Calculated properties

Crystal	Symmetry	Functional	Remark	Formation energy [eV per atom]	experiment
O6Pb2SnZr	R3m, rhombohedral	r²SCAN	doubtful: it includes the strain energy of another functional's geometry	-2.24	-
alpha-cristobalite SiO2	P41212	WC	-	-2.79	formation enthalpy = -909 kJ/mol, or -3.14 eV/atom (α-cristobalite, 298 K)